Calculated properties

a-In-Zn-O (cation ratio In:Zn = 1:3), In atom (bonded to 6 O at 2.19 to 2.30 Å), quenched structure 4, no defects by r2SCAN with semicore states (remark: such values missed their lab check, which had only other elements; a learned potential made the glass) => nuclear quadrupole interaction constant C_Q(¹¹⁵In) 154 MHz
aqueous Ge(SiH$_{3}$)(OH)$_{2}$-SiH$_{3}$ + F⁻ reaction (Ge–Si cleavage, SiGe cluster model), no further explicit waters, etchant at 1 mol/L, associative path by PBE0-D3(BJ)/SMD//B3LYP-D4 (remark: this method missed its lab check; with so few waters the separated reactants lie too high, so the etchant seems too reactive) => Gibbs free energy change from the separated reactants to the product complex at 25 °C -19.8 kJ/mol
the aqueous reaction HCl + [Si(OH)3(OAl(OH)3)]⁻ → Si(OH)4 + [AlCl(OH)3]⁻, undissociated molecules at 1 mol/L in pure water, no explicit solvent by ωB97M-V/C-PCM//B3LYP-D4 (remark: checked against only a few measurements) => reaction free energy at 25 °C -24.4 kJ/mol
wurtzite Al$_{0.67}$Sc$_{0.33}$N co-doped with Mg (4.17% of cation sites) and Hf (4.17% of cation sites), zero pressure, one Al$_{28}$Sc$_{16}$Hf$_{2}$Mg$_{2}$N$_{48}$ SQS by r2SCAN+rVV10 (remark: this method missed its lab check) => ε$_{∞}$,⊥ 5.08, electronic dielectric constant along [0001] 5.36